Calculated properties

missing O atom near the interface of amorphous Al2O3 with amorphous InGaZn4O7 (0.7 Å into the a-Al2O3 from interface 1) was studied in HISS (remark: one site in one model; one charge is only metastable; includes a wider rearrangement of the stack; a lower structure may be missing; the same calculation in HSE06 missed its lab check), where its (+2/+1) charge transition level above the VBM of amorphous InGaZn4O7 equals 4.59 eV and its (+2/0) charge transition level above the VBM of amorphous InGaZn4O7 equals 3.84 eV.

Within HSE06, complex of one oxygen vacancy and 2 hydrogen atoms near the a-HfO2/a-InGaZn4O7 interface (5.4 Å into the a-HfO2 from interface 1) (remark: one site in one model; one charge is only metastable; the passivant doesn't stay bonded at the defect; the defect moves or rebonds away from this site; this method missed its lab check) is found to have a (+4/+2) charge transition level above the VBM of amorphous InGaZn4O7 of 3.04 eV.